Simulation summary

Compound; Case; Theory; Remark; n-type Schottky barrier with polarisation pointing away from the interface [eV]; Schottky barrier for electrons ΦBn (P toward the contact) [eV]; Hole Schottky barrier height with polarization pointing away from the interface [eV]; φBp at the interface where P points from the film into the electrode [eV]
RuAl(110)/Pca2_1-Hf0.5Zr0.5O2(001)/RuAl(110) heterostructure under short-circuit boundary conditions; 8 cation planes thick, ordered alloy, CsCl-type RuAl strained to fit the film, abrupt single-domain model, polarization counted from cubic fluorite, with 1/2 O added and 1/2 H added for each outermost cation at its top interface, polarized away from the top interface; spin-polarized r2SCAN+rVV10 on geometries relaxed without spin; the same calculation in HSE06 missed its lab check; 1.62; 1.71; 3.00; 2.91